{"formula": "gaseous TiCl(OH)3⁺", "case": "doublet, cation of: chlorotrihydroxotitanium", "xc": "ωB97X-D3(BJ)", "maximum O–Ti–O valence angle [°]": 117}
{"formula": "gaseous Ti(iPr)(OMe)3⁻", "case": "doublet, anion of: isopropyltrimethoxotitanium", "xc": "ωB97X-D3(BJ)", "maximum O–Ti–O valence angle [°]": 122}